With DFT-r2SCAN, we obtain for LuNiSn4 (space group Cmmm) a (ρλ)_max (worst transport axis) of 51.6 ×10⁻¹⁶ Ω m². With DFT-r2SCAN, we obtain for Ca2Pd3CuSb4 (space group P-4m2) a (ρλ)_max (worst transport axis) of 27.5 ×10⁻¹⁶ Ω m². With DFT-r2SCAN, we obtain for Ni9InAl2 (space group P4/mmm) a (ρλ)_max (worst transport axis) of 15.3 ×10⁻¹⁶ Ω m² and a degree of transport spin polarisation of 14 %. With DFT-r2SCAN, we obtain for Y2Ni3RuSi4 (space group P-4m2) a (ρλ)_max (worst transport axis) of 56.0 ×10⁻¹⁶ Ω m². Calculations on ZrMo2Mn9 (space group Cm) with DFT-r2SCAN yield a (ρλ)_max (worst transport axis) of 43.9 ×10⁻¹⁶ Ω m² and a degree of transport spin polarisation of -19 %. Calculations on Ca2Pd3ZnGe4 (space group P-4m2) with DFT-r2SCAN yield a (ρλ)_max (worst transport axis) of 23.3 ×10⁻¹⁶ Ω m². Calculations on PdAu6Al2 (space group C2/m) with DFT-r2SCAN yield a (ρλ)_max (worst transport axis) of 15.0 ×10⁻¹⁶ Ω m². Calculations on CaYZn (space group I4mm) with DFT-r2SCAN yield a (ρλ)_max (worst transport axis) of 20.7 ×10⁻¹⁶ Ω m². With DFT-r2SCAN, we obtain for Sc5Zr5Ge6 (space group Amm2) a (ρλ)_max (worst transport axis) of 47.2 ×10⁻¹⁶ Ω m². Calculations on MgPd2Cu2 (space group C2/m) with DFT-r2SCAN yield a (ρλ)_max (worst transport axis) of 10.3 ×10⁻¹⁶ Ω m². Calculations on SrNiAs (space group P63/mmc) with DFT-r2SCAN yield a (ρλ)_max (worst transport axis) of 162 ×10⁻¹⁶ Ω m² and a degree of transport spin polarisation of -10 %. With DFT-r2SCAN, we obtain for NpMgPd6 (space group P4/mmm) a (ρλ)_max (worst transport axis) of 24.0 ×10⁻¹⁶ Ω m². With DFT-r2SCAN, we obtain for YbSeO4 (space group Cmcm) a (ρλ)_max (worst transport axis) of 202 ×10⁻¹⁶ Ω m². With DFT-r2SCAN, we obtain for Fe3CuAl4 (space group P4/mmm) a (ρλ)_max (worst transport axis) of 31.3 ×10⁻¹⁶ Ω m². Calculations on Hf2NiAu3Al2 (space group P3m1) with DFT-r2SCAN yield a (ρλ)_max (worst transport axis) of 44.0 ×10⁻¹⁶ Ω m². Calculations on Hf5TaRh4 (space group P4/mmm) with DFT-r2SCAN yield a (ρλ)_max (worst transport axis) of 45.8 ×10⁻¹⁶ Ω m².